Ta2InBiO8 [No. 2] by DFT-r2SCAN → vibrational free energy F_vib at T = 50 K 63 meV per atom, vibrational free energy F_vib at T = 100 K 61 meV per atom, vibrational free energy F_vib at T = 200 K 50 meV per atom, vibrational free energy F_vib at T = 298 K 31 meV per atom, vibrational free energy F_vib at T = 600 K -63 meV per atom, vibrational free energy F_vib at T = 1000 K -243 meV per atom
Rb2SnI6O18 [No. 148] by DFT-r2SCAN → vibrational free energy F_vib at T = 50 K 60 meV per atom, vibrational free energy F_vib at T = 100 K 57 meV per atom, vibrational free energy F_vib at T = 200 K 43 meV per atom, vibrational free energy F_vib at T = 298 K 21 meV per atom, vibrational free energy F_vib at T = 600 K -85 meV per atom, vibrational free energy F_vib at T = 1000 K -280 meV per atom